First-principles data

According to LDA+U, niobium oxide tribromide (space group Aem2, No. 39) (remark: doubtful) has an average electron effective mass of 2.38 m_e.